According to transition-state theory on ωB97M-V//r2SCAN+rVV10, tricarbonyl(trimethylenemethane)ruthenium adsorbed on a full inhibitor layer of phenylphosphonic acid (bound by PhPO3H2 + OH* → PC6H6O3* + H2O; 3.4 per nm²), less one molecule per cell, on amorphous SiO2 surface bearing 4.1 OH groups per nm² (lateral cell area 1.45 nm², under 10 Pa of gas) (remark: not checked against measurements; one patch of a glass that a learned potential made; the slab has a lower form; with estimated vibrations) has a log10 of the equilibrium fractional coverage by the intact molecule, ignoring reactions (250 °C) of -6.0.

At the transition-state theory on rev-vdW-DF2//r2SCAN+rVV10 level, the reaction Co(iPr-amd)2 → C16H33CoN4* + H* (by C-H scission, with the H going to the surface's N; Co(iPr-amd)2 = bis(N,N'-diisopropylacetamidinato)cobalt) on clean (100) surface of TiN (lateral cell area 1.78 nm², under 10 Pa of gas) (remark: this method missed its lab check on sticking probabilities; the adsorbed molecule has a nearly broken bond) shows a Arrhenius activation energy of the reaction from the adsorbed state (250 °C) of 0.99 eV, a log10 of the rate constant of the reaction from the adsorbed state in s⁻¹ (250 °C) of 1.9 and a log10 of the forward rate per site in s⁻¹, ignoring the reverse reaction (250 °C) of 1.4.

At the rev-vdW-DF2//r2SCAN+rVV10 level, the reaction [C4H9S]* + Mo(cht)(CO)3 → [C4H9S]Mo(cht)(CO)2* + CO (Mo(cht)(CO)3 = tricarbonyl(cycloheptatriene)molybdenum) at a full inhibitor layer of butanethiol (bound by BuSH → C4H9S* + ½ H2; 6.1 per nm²) on bare W(110) (1.48 nm² cell) (remark: not checked against measurements; from a constrained structure, not a true saddle; its electronic state is in doubt) shows an activation barrier (from the adsorbed state) of 8.32 eV.

At the rev-vdW-DF2//r2SCAN+rVV10 level, the reaction CoCp(CO)2 → Co(C5H5)(CO)* + CO (CoCp(CO)2 = dicarbonyl(cyclopentadienyl)cobalt) on amorphous HfO2 surface bearing 6.7 OH groups per nm² (1.19 nm² supercell) (remark: not checked against measurements; one patch of a glass that a learned potential made; other bonds change too) shows a reaction energy (from the separated reactants to the adsorbed products) of 0.51 eV, a reaction energy (from the separated reactants to the separated products) of 0.72 eV and a desorption energy of the gaseous product of 0.21 eV.

At the r2SCAN+rVV10 level, SiH3(NSi2H6) adsorbed on a full inhibitor layer of aniline (bound by aniline → C6H6N* + ½ H2; 5.4 per nm²) on bare Cu(111) (1.48 nm² cell) (remark: not checked against measurements) shows a molecular adsorption energy (negative if bound) of -0.32 eV.

At the transition-state theory on r2SCAN+rVV10 level, tetrakis(dimethylamido)hafnium adsorbed on a full inhibitor layer of 1-hexene (bound by BuCHCH2 → C6H11* + ½ H2; 4.4 per nm²), less one molecule per cell, on bare Ru(0001) slab (1.57 nm² supercell) (remark: not checked against measurements; with estimated vibrations) shows a Arrhenius activation energy of molecular desorption (250 °C) of 0.95 eV, a log10 of the prefactor of molecular desorption in s⁻¹ (250 °C) of 19.1, a log10 of the rate constant of molecular desorption in s⁻¹ (150 °C) of 7.8, a log10 of the rate constant of molecular desorption in s⁻¹ (250 °C) of 10.0 and a log10 of the rate constant of molecular desorption in s⁻¹ (350 °C) of 11.4.